Calculated properties

crystal	symmetry	system	theory	remark	surface energy [J/m²]
Ba8BiRh7F40	P-1	(0 1 -1) surface plane	r²SCAN	may be polar	0.61
HfAu	P4/nmm	(001) surface	r²SCAN	-	1.49
TaV3C	Pnma	(100) surface	r²SCAN	-	3.00
Y2MnFeO6	P21/c	(1 0 -1) surface plane	r²SCAN	-	1.29
InGa2As3	Cc	(3 3 -1) surface plane	r²SCAN+rVV10	-	0.79
HoNi5Zn7	Imm2	(0 0 1) surface plane, NM calculation	r²SCAN	-	1.45
Pt2S3 (platinum sesquisulfide)	R-3m	(0001) surface plane	r²SCAN+rVV10	-	0.21
full-Heusler Ru2TiSi	-	(3 3 1) surface plane	r²SCAN	-	3.00
CuInSnS4	P4122	(110) surface	r²SCAN	-	0.45
Zr5Si4	Pnma	(0 2 1) surface plane	r²SCAN	-	1.94
In4SnSe8	R3m	(11-20) surface plane	r²SCAN	-	0.31
ordered ZnTe0.75Se0.25	P-43m	(2 1 0) surface plane	r²SCAN	-	0.56
AgPdO2	P2/m	(001) surface	r²SCAN	may be polar	0.89
Ti5Sn4	P63/mcm	(10-10) surface plane	r²SCAN	-	1.25
BaAg3F6	Cmmm	(1 3 1) surface plane	r²SCAN	-	0.31
Ti4NbSiSb2	I4/mcm	(1 0 0) surface plane	r²SCAN	-	1.54
HfZnGe2	P4/nmm	(110) surface	r²SCAN	-	1.19
TcFe4	Fmmm	(113) surface	r²SCAN	-	2.64
Pd3Bi2Te2	C2/m	(0 0 1) surface plane	r²SCAN	-	0.22
La2Cd2Zn15	R-3m	(11-20) surface plane	r²SCAN	-	1.13
Mn2Pt6B	Fm-3m	(1 0 0) surface plane	r²SCAN	-	1.94
Tl2CrO4 (thallous chromate)	Pnma	(1 0 0) surface plane, NM calculation	r²SCAN+rVV10	perhaps lowered by a distortion	0.33
HfTeO5	C2/c	(1 1 -2) surface plane	r²SCAN+rVV10	-	1.14
Pt2Te	P63/mmc	(11-23) surface	r²SCAN	-	0.79
Y4ThN5	I4/m	(0 0 1) surface plane	r²SCAN+rVV10	-	1.34
Y5Sb3	P63/mcm	(0001) surface plane	GGA-PBEsol	-	1.07
NaCl-type gallium(III) nitride	-	(2 1 0) surface plane	r²SCAN	-	1.36
W2Mn3Si	P63/mmc	(0001) surface plane	r²SCAN	-	3.10
Li4Ti11O24	P1	(100) surface	r²SCAN	-	0.74
MgMn5O8	I-4m2	(0 0 1) surface plane	r²SCAN	may be polar	1.08
LaY7Cr8Te8O48	P-1	(01-1-2) surface plane	r²SCAN+U	may be polar	1.32
Fe11Os5	P4/mmm	(0 0 1) surface plane	r²SCAN	-	3.08